Calculated properties

When the (1 0 0) surface of PtPdSi2 (platinum palladium silicide) [Pmn2_1] (film 8.8 angstroms in thickness) is calculated with AM05 (remark: doubtful: it includes the strain energy of another functional's geometry), the surface energy per unit area is 1.64 J/m².

When beta-trisilicon tetranitride(0001) surface (film 7.2 angstroms in thickness) is calculated with non-SCC DFTB (tight binding), the surface energy per unit area is 1.63 J/m². Experimentally, Si3N4 (phase not stated) has a mean surface energy of 1.8 J/m² (clean powder).

When the (0 1 0) surface of La3LuO6 (lanthanum lutetium oxide) [Cm] (film 5.8 angstroms in thickness) is calculated with r²SCAN+D3(BJ) (remark: doubtful: it includes the strain energy of another functional's geometry), the surface energy per unit area is 1.33 J/m².

We ran r²SCAN on monoclinic caustic soda(0 1 0) surface [P2_1/m] (film 6.7 angstroms in thickness) and found that its surface energy per unit area is 0.51 J/m².

When fct CoPt(1 0 1) surface (film 8.7 angstroms in thickness) is calculated with PBE, the electron work function is 5.17 eV.

We ran r²SCAN on a neutral H interstitial in Rb2PbCl6 [Fm-3m] (36-atom cell, from the pure elements) (remark: doubtful: the cell's symmetry or starting geometry may have kept it from a lower structure) and found that its formation enthalpy is 2.13 eV.

We ran PBE on RuPdSi4 (ruthenium palladium silicide) [R-3m] and found that its lattice parameter a is 4.037 Å and its unit-cell parameter c is 20.02 Å.

When Ba2Mg3HfZrCo2 [Pm] is calculated with PBEsol (remark: doubtful: it includes the strain energy of another functional's geometry), the formation enthalpy is 0.14 eV/atom.

When MoSi2-type HfPd2(1 1 0) surface (film 7.3 angstroms in thickness) is calculated with PBE, the electron work function is 4.34 eV.

When Ge substituting for B in In2BPAs2 [I-4m2] (1 in 5) is calculated with PBEsol (remark: doubtful), the total spin magnetic moment of the cell is 0.004 Bohr magnetons and the largest on-site spin moment is 0.000 Bohr magnetons.

When a sheet of 2H-WSSe [P6_3mc] (1 ML) is calculated with PBE+D3(BJ) (remark: doubtful), the EA is 3.23 eV.

When Ir2PtPd2Ni3Si4 [Pm] is calculated with optB86b-vdW (remark: doubtful: it includes the strain energy of another functional's geometry), the formation enthalpy is -0.54 eV/atom.

We ran vdW-DF-cx on phosphorus at the selenium position in ordered CdSe0.5Te0.5 [R3m] (1 of 7 replaced) and found that its substitutional energy is 1.59 eV.

We ran r²SCAN on a neutral rubidium monovacancy (next to 4 F and 2 H) in ordered Rb1.5K0.5HF [I4/mmm] (32 atoms per supercell) and found that its average outward displacement of the defect's nearest neighbors is 0.162 Å and its maximum host-atom displacement is 0.239 Å.

When YScInN3 (yttrium scandium indium nitride) [I4mm] is calculated with LDA (remark: doubtful: it includes the strain energy of another functional's geometry), the formation enthalpy is -1.46 eV/atom.

When YNi2Rh3 [Cmmm] is calculated with SevenNet-l3i5 (machine-learned potential) (remark: doubtful: the cell and its end members may not have kept one structure), the energy relative to the composition-weighted average of YNi5 and YRh5 in their P6/mmm forms is -6.728 meV/atom.

We ran PBE on the (110) surface of TiPtSi [F-43m] (8.3 Å film) and found that its ionization energy is 4.18 eV.

When phosphorus at the germanium position (next to 4 Si) in ordered Sn0.2Si0.3Ge0.5 [Imm2] (doped with 20% phosphorus) is calculated with PBE, the lattice parameter a is 4.328 Å, the b is 20.32 Å, the unit-cell parameter c is 5.466 Å, the average distance from the dopant site to its 4 nearest neighbors is 2.344 Å and the relative variation of the volume per atom is -3.459 %.

We ran PBEsol on Cd5S2Se2Te [Imm2] and found that its lattice parameter a is 4.289 Å, its b is 21.51 Å, its unit-cell parameter c is 6.034 Å, its density ρ is 5.439 g cm⁻³, its avg. NN distance rNN is 2.587 Å and its separation of the closest pair of atoms is 2.527 Å.

When ordered Sn0.5Ge0.5Se2 [C2/m] is calculated with PBE+D3(BJ), the lattice parameter a is 13.47 Å, the b is 3.728 Å, the unit-cell parameter c is 6.457 Å, the density ρ is 5.890 g cm⁻³, the avg. NN distance rNN is 2.608 Å and the lattice angle β of the conventional cell is 118.1 °.

We ran PET-OMat-S (machine-learned potential) on carbon at the nitrogen position (next to 2 Hf and 4 Zr) in ordered Hf0.5Zr0.5N [P4/mmm] (1 of 16 replaced) and found that its substitutional energy is 1.40 eV.

When YSc3B8 [P6/mmm] is calculated with rSCAN, the calculated band gap is 0.00 eV.

When CuPt-ordered Ga0.5Al0.5As(11-20) surface [R3m] (film 14.0 angstroms in thickness) is calculated with PW91, the ionization energy is 5.04 eV.

When a neutral C interstitial in Ti2HfCN2 [P3m1] (24-atom cell) is calculated with PBE, the maximum host-atom displacement is 0.674 Å.